Crystal	Symmetry	System	Method	Remark	net magnetization [Bohr magnetons per atom]	measured
NbCo2Cu	P4/mmm, tetragonal	in the NbRh2Cu lattice	HSE06 hybrid DFT	-	0.9	-
Mn8N	Fm-3m, cubic	-	LDA (VWN)	doubtful: the result may owe much to the strain of another method's geometry	2.6	-
MnFe2Pd3	P4/mmm	-	vdW-DF-C09	not the ground state	1.8	-
Zr2Co2Ag	C2/m	-	SOGGA	-	0.0	-
NbCoNiAl	F-43m, cubic	at 1.5 GPa	HSE06 hybrid DFT	-	0.6	-
Au2RuBr6	R-3, rhombohedral	-	optB88-vdW	-	0.1	-
VFe3	Pm-3m, cubic	uniaxial strain ε = +1% along [111]	DFT-LDA	doubtful	0.8	-
rhombohedral lanthanum orthoferrite	R-3c, rhombohedral	(0001) plane strained biaxially by +2.4%, remaining dimensions unchanged	PBEsol+SOC	-	0.8	unstrained LaFeO3 (orthorhombic perovskite, Pnma): saturation moment per atom = 0.0088 μB (single crystal, in a saturating field, weak ferromagnetic moment of canted antiferromagnet, bulk)
LaBiFeAlO6	R3, rhombohedral	-	HSE03	not the ground state	0.5	-
VCo3Al2	P4/mmm	-	PBEsol+SOC	-	0.4	-
NbRhCo4	F-43m, cubic	-	HSE06 hybrid DFT	-	1.3	-
CoRuAu2	I-4m2, tetragonal	in the RuRhAu2 lattice	r2SCAN meta-GGA	-	1.1	-
Fe2CuAl3	P4/mmm, tetragonal	[110] axis strained by +1.5%, remaining dimensions unchanged	r2SCAN meta-GGA	doubtful: the cells may be in different spin or electronic states, so their differences needn't come from the stated change	0.6	-
MoIr2CuAl4	P4mm, tetragonal	-	HISS	-	0.2	-
FeNi5	P4/mmm, tetragonal	-	r2SCAN meta-GGA	-	1.1	-
TiFe5	Cmmm	-	DFT (PBEsol)	doubtful: it relaxed to a cell whose proportions differ from the given one's by over 8%	1.5	-
La2CoNiO6	R-3, rhombohedral	-	r2SCAN meta-GGA	-	0.3	-
Ni3AgN	Pm-3m, cubic	-	r2SCAN+SOC	-	0.2	-
BaNi	P6_3/mmc, hexagonal	in the BaPt lattice	r2SCAN+rVV10	-	0.0	-
VMnIrNi	Pmmm	-1% uniaxial strain along [100]	r2SCAN+rVV10	doubtful	0.6	-
Ti2CoRuPt2Al2	C222	-	DFT-LDA	-	0.1	-
LaMnGa	P4/nmm, tetragonal	-	WC	not the ground state	0.9	-
NbVRh2Pt2Zn2	C222	-	SOGGA	-	0.1	-
MoSbF6	R-3, rhombohedral	-	TM	-	0.4	-